Calculated properties

| Formula | Space group | Method | Net magnetic moment [μB/atom] |
|---|---|---|---|
| Ba$_8$In$_3$ | P-1 | r²SCAN | 0.1 |
| Ba4InTe5 | I4 | r2SCAN+rVV10 | 0.0 |
| Fr$_2$NaAmBr$_6$ | Fm-3m | r2SCAN+rVV10 | 0.6 |
| SrUS3 | Pnma | r²SCAN | 0.4 |
| Cs$_3$KMn$_2$Br$_9$ | P-3m1 | r2SCAN+U+rVV10 | 0.6 |
| Sr$_{14}$Fe$_{14}$O$_{39}$ | P1 | r2SCAN+U | 0.0 |
| Fe$_2$Pd$_2$Pt | Immm | r²SCAN | 1.5 |
| tetragonal CeMn(AsO4)2 | I-4m2 | r2SCAN+U | 0.0 |
| V$_3$O$_3$(PO$_4$) | R3m | r2SCAN+U | 0.5 |
| LaBePuN3 | P-1 | r²SCAN | 0.7 |
| LaCoIn | C2/m | r²SCAN | 0.0 |
| Sr$_2$ScSb$_2$ | Ibam | r2SCAN+rVV10 | 0.0 |